Calculated properties

Compound	Space group	Method	Remark	Highest phonon wavenumber at q = 0 (without LO–TO splitting) [cm-1]
CaLa<sub>2</sub>FeO<sub>6</sub>	P-1, no. 2	r2SCAN+U	without LO-TO splitting	674
MnFeP<sub>4</sub>O<sub>12</sub>	C2/c, no. 15	r2SCAN+U	without LO-TO splitting	1318
Sb4Se3	R-3m	r2SCAN+rVV10	without LO-TO splitting	197
Ca<sub>2</sub>TeO<sub>5</sub>	C2/c, no. 15	r2SCAN	without LO-TO splitting	775
Ba<sub>2</sub>BiScO<sub>5</sub>	Cmc2<sub>1</sub>, no. 36	r2SCAN	has imaginary modes; without LO-TO splitting	612
CuPtF<sub>6</sub>	P-1, no. 2	r2SCAN	without LO-TO splitting	627
La<sub>2</sub>MgO<sub>4</sub>	I4/mmm, no. 139	r2SCAN	without LO-TO splitting	715
LaTeF	P-6m2, no. 187	r2SCAN	without LO-TO splitting	251
KMnP	P4/nmm, no. 129	r2SCAN+rVV10	without LO-TO splitting	297
Ca<sub>5</sub>Sb<sub>2</sub>Te<sub>2</sub>	Cmce, no. 64	r2SCAN+rVV10	without LO-TO splitting	232
Zn<sub>3</sub>CoO<sub>4</sub>	Pmn2<sub>1</sub>, no. 31	r2SCAN+U	without LO-TO splitting	545
V<sub>3</sub>O<sub>3</sub>(PO<sub>4</sub>)	R3m, no. 160	r2SCAN+U	has imaginary modes; without LO-TO splitting	1091
Fe<sub>2</sub>HfF<sub>8</sub>	I-42m, no. 121	r2SCAN+U	without LO-TO splitting	616
Ba<sub>5</sub>P<sub>2</sub>O<sub>2</sub>	Fmmm, no. 69	r2SCAN+rVV10	without LO-TO splitting	388
BaNi<sub>2</sub>Ge	Pmmn, no. 59	r2SCAN	without LO-TO splitting	289
Rb<sub>2</sub>AgTaS<sub>4</sub>	Fddd, no. 70	r2SCAN+rVV10	without LO-TO splitting	430
KLiSi<sub>2</sub>O<sub>5</sub>	P2<sub>1</sub>, no. 4	r2SCAN	without LO-TO splitting	1100
Sc<sub>2</sub>(CN<sub>2</sub>)<sub>3</sub>	C2/m, no. 12	r2SCAN	without LO-TO splitting	2102
KSc(SO<sub>4</sub>)<sub>2</sub>	P-3m1, no. 164	r2SCAN	has imaginary modes; without LO-TO splitting	1304
AgZnPO<sub>4</sub>	P2<sub>1</sub>/c, no. 14	r2SCAN	without LO-TO splitting	1090
ZrSeS	P3m1, no. 156	r2SCAN+rVV10	without LO-TO splitting	312
Y3NS3	Pnma	r2SCAN	without LO-TO splitting	617
Fe(NH3)2C2O4	C2/c	r2SCAN+U+rVV10	without LO-TO splitting	3488
Ca2Ta2O7	Fd-3m	r2SCAN	without LO-TO splitting	911
FeU₂S₅	C2/c	r2SCAN	without LO-TO splitting	333
NaLi<sub>2</sub>AsO<sub>4</sub>	Pmn2<sub>1</sub>, no. 31	r2SCAN	without LO-TO splitting	855
AgZnF6	P-31c	r2SCAN	without LO-TO splitting	586
BaPr<sub>2</sub>FeS<sub>5</sub>	I4/mcm, no. 140	r2SCAN+U	has imaginary modes; without LO-TO splitting	372
In<sub>2</sub>TeS<sub>2</sub>	I4<sub>1</sub>md, no. 109	r2SCAN+rVV10	without LO-TO splitting	349
Cu<sub>2</sub>AsPO<sub>7</sub>	Cm, no. 8	r2SCAN	without LO-TO splitting	1137
langasite-type Sr<sub>3</sub>Fe<sub>3</sub>TaSi<sub>2</sub>O<sub>14</sub>	-	r2SCAN+U	without LO-TO splitting	987
TlSbP<sub>2</sub>S<sub>6</sub>	P2<sub>1</sub>, no. 4	r2SCAN+rVV10	without LO-TO splitting	658